Computed values

Formula, System, Theory, Remark, Result
interstitial H near the interface of nitrided SiO2 on 4H-SiC(11-20), "5.3 Å into the 4H-SiC from interface 2, bonded to 1 C + 1 Si at charge +1, bonded to 4 Si at charge -1", r²SCAN, one site in one model; its depth differs with its charge; the same calculation in HSE06 missed its lab check, "effective electron correlation energy, U_eff, of the defect in charge state 0 -1.13 eV"
"SiOCH model surface of methylated a-SiO2 (2.8 Si-CH3/nm², 1.4 OH/nm²)", "reaction O-H* + Hf(OiPr)4 → O-Hf(OiPr)3* + iPrOH (Hf(OiPr)4 = tetraisopropoxohafnium), in-plane cell area 1.45 nm², pressure of the gas 10 Pa", transition-state theory on r2SCAN+rVV10, not checked against measurements; one patch of a glass that a learned potential made; the slab may have a lower form, "−k_B d ln k_des/d(1/T) of the gaseous product at 250 °C 0.88 eV; log₁₀ of the Arrhenius prefactor for desorption of the gaseous reaction product, in s⁻¹, at 250 °C 17.6; base-10 logarithm of the product desorption rate constant in s⁻¹ at 250 °C 9.1"